Formula	Theory	Calculated smallest direct gap [eV]	lab value
zinc-blende aluminium antimonide	DFT (LDA)	1.655	smallest direct gap 2.3 eV (300 K)